First-principles data

According to scalar-relativistic r²SCAN, an isolated pair of neutral Ta and Hg atoms (lowest electronic state found, spin-unrestricted) has an expectation value of S² (1 Å apart) of 8.76, an expectation value of S² (1.1 Å apart) of 8.76, an expectation value of S² (1.2 Å apart) of 8.76, an expectation value of S² (1.3 Å apart) of 8.76, an expectation value of S² (1.4 Å apart) of 8.76 and an expectation value of S² (1.5 Å apart) of 8.76.
At the scalar-relativistic r²SCAN level, a two-atom system of uncharged Os and Ir in free space (lowest electronic state found, spin-unrestricted) shows an expectation value of S² (0.45 Å apart) of 0.75, an expectation value of S² (0.5 Å apart) of 3.76, an expectation value of S² (0.6 Å apart) of 3.76, an expectation value of S² (0.7 Å apart) of 8.76, an expectation value of S² (0.8 Å apart) of 8.76 and an expectation value of S² (0.9 Å apart) of 8.76.